Computed values

Calculations on a substitutional nitrogen impurity at the oxygen site (NO) (site 2 of 5) in orthorhombic LuScHfO5 (Cmc2_1, No. 36) (1 in 20) with r2SCAN yield a net magnetic moment of the simulation cell (spin only) of 1 Bohr magnetons and a largest on-site spin moment of 0.642 Bohr magnetons. Calculations on the (001) surface of BaMgO2 (Pnma) (18.0 Å film) with HISS+SOC yield an ionization energy of 6.23 eV. With PET-OMat-S (machine-learned potential), we obtain for orthorhombic Ca3FeN3 (Cmcm, No. 63) a mean atomic volume of 15.4 Å3/atom. Calculations on tetragonal CsAgF3 (I4/mcm, No. 140) with PBEsol yield a ΔEf of -1.89 eV/atom. Calculations on the cubic Ir3Rh (111) surface (Pm-3m, No. 221) (8.8 Å film) with r2SCAN yield an average nearest-neighbor distance of 2.676 Å, a vertical distance between the film's topmost and bottommost nuclei of 6.537 Å and a shortest interatomic distance of 2.675 Å. With LDA, we obtain for CsKSiF6 (F-43m) an energy relative to the composition-weighted average of K2SiF6 and Cs2SiF6 in their Fm-3m forms of 27.27 meV/atom. With BLYP+SOC, we obtain for the (001) surface of MnSi2 (I4/mmm) (14.6 Å film) (remark: doubtful: it includes the strain energy of another functional's geometry) a surface energy γ of 0.86 J m-2. Calculations on a neutral missing silicon atom (VSi) (site 1 of 3) in orthorhombic ordered Ge0.4Si0.6C (Imm2, No. 44) (50-atom cell, from the pure elements) with r2SCAN yield an E_f of 6.59 eV.